Calculated properties

* splitting of chemisorbed NH3 into adsorbed NH2 and a hydrogen adatom on Al-terminated Ni2Al3(10-11): rev-vdW-DF2 (remark: not checked against measurements) reaction energy (each species adsorbed separately) -0.94 eV
* amorphous gallium zinc oxide with an atomic Ga:Zn ratio of 5:1, O atom (bonded to 2 Ga and 1 Zn; 2.39 Å from the defect) at interstitial H (charge +1; as a hydroxyl; nearest metals Ga at 2.4 Å, Ga at 2.4 Å, Ga at 2.4 Å, Ga at 2.5 Å and Ga at 2.9 Å): LAK on r2SCAN geometries (remark: such values missed their lab check; a learned potential made the glass) quadrupole coupling C_Q of ¹⁷O 5.32 MHz
* aqueous-phase Si–F bond scission in SiH3-F by water (aided by HF), 1 M etchant, 3 more waters treated explicitly, associative channel: DLPNO-CCSD(T)/CBS//B3LYP-D4 plus ωB97M-V/SMD solvation (remark: this method missed its lab check) Gibbs energy of the product complex relative to the separated reactants (25 °C) 48.2 kJ/mol
* 2×1-reconstructed 3C-SiC(001) surface, otherwise fully H-terminated, reaction C2H5* → H* + C2H4(g) (β-hydride elimination; the group's β H atom goes to the Si atom that bore the alkyl) at the two atoms of one dimer (Si-C2H5 and Si-H), in-plane supercell area 1.52 nm²: transition-state theory on r2SCAN+rVV10 (remark: not checked against measurements; a lower path may exist; other bonds change too) log10 of the rate constant of crossing the barrier in s⁻¹ (1100 °C) 0.2, log10 of the rate constant of crossing the barrier in s⁻¹ (1350 °C) 2.2, log10 of the rate constant of crossing the barrier in s⁻¹ (1600 °C) 3.7
* t-hafnium(IV) oxide, Al substitutional on Hf: DD-RSH-CAM (remark: this method missed its lab check) transition level above valence band (+1/-1) 2.27 eV, transition level below conduction band (+1/-1) 5.08 eV
* a single Ta adatom on bare α-Al2O3(0001): rev-vdW-DF2 (remark: the same calculation in r2SCAN+rVV10 missed its lab check on metal adatoms) adsorption energy from the free atom (negative if bound) -3.748 eV
* bare monoclinic ZrO2(-111) substrate, ordered monolayer of the thiol C11H24OS (R-SH → RS* + H*, R = 11-hydroxyundecyl, H* on a surface anion): optB88-vdW on rev-vdW-DF2 geometries (remark: not checked against measurements; a small difference, which magnifies errors; at one density or more, protons moved, so the layer isn't quite the equation's product) reaction energy per added molecule (on going from 2.25 to 4.51 per nm², negative if favourable) -2.3 eV
* initially bare ZrN(100), after replacing 7.2 N per nm² by O, removal of one surface atom as NO(g), 0.84 nm² cell: rev-vdW-DF2//r2SCAN+rVV10 (remark: not checked against measurements; an upper bound) removal energy (at the easiest site found, with any ligands taken from the surface) 9.26 eV